Computed values

formula	symmetry	case	theory	remark	result
eta2-AlCu	C2/m	Hg_Al center (next to 3 Al and 8 Cu), doped with 20% mercury	BLYP	-	density of states within about 0.4 eV of the Fermi level 0.241 states/eV per atom
NaCl-type InAs	-	Br substitutional on As, sublattice concentration 1/16	PBEsol	doubtful	density of states within about 0.4 eV of the Fermi level 0.484 states/eV per atom
monoclinic PdAgF4	C2/c	-	HSE12s+SOC	-	density of states within about 0.4 eV of the Fermi level 0.303 states/eV per atom
rhombohedral Sc5Ti3N8	R-3m	neutral Ti_Sc center (site 3 of 3), simulation box of 32 atoms	LDA	-	density of states within about 0.4 eV of the Fermi level 0.284 states/eV per atom
CaLa3Ti4O12	Pm	-	HSE06	-	density of states within about 0.4 eV of the Fermi level 0.295 states/eV per atom
hexagonal Co3Pd4Ni	P-6m2	Ag_Pd center (site 2 of 2), doped with 6.25% silver	PBEsol	-	density of states within about 0.4 eV of the Fermi level 1.123 states/eV per atom; spin polarisation near the Fermi level -65.72 %; net spin moment of the cell 29.53 μB; largest spin moment on one atom 1.982 μB
trigonal Mo3VS5Se3	P3m1	neutral Vac_Mo center (site 1 of 3), simulation box of 36 atoms	HSE06+D3(BJ)	doubtful: the cells may be in different spin or electronic states, so their differences needn't come from the stated change	density of states within about 0.4 eV of the Fermi level 0.164 states/eV per atom; spin polarisation near the Fermi level 2.84 %; net spin moment of the cell 3.029 μB
cubic Ti6PtSn	Pm-3	neutral V_Pt center, simulation box of 32 atoms	EV93	-	density of states within about 0.4 eV of the Fermi level 1.252 states/eV per atom
B2 ruthenium aluminide	Pm-3m	-	LDA	-	density of states within about 0.4 eV of the Fermi level 0.762 states/eV per atom
TiAgCu4	F-43m	neutral Ti vacancy, 24-atom cell	v2-sregTM	-	density of states within about 0.4 eV of the Fermi level 0.607 states/eV per atom
hexagonal ordered Hf0.5Zr0.5Sb0.5As0.5	P6_3mc	Ta_Zr center, site fraction 1/8	r2SCAN	-	density of states within about 0.4 eV of the Fermi level 0.290 states/eV per atom
tetragonal Mg4AlSn	P4/mmm	neutral V_Al center, simulation box of 24 atoms	optB88-vdW	-	density of states within about 0.4 eV of the Fermi level 0.298 states/eV per atom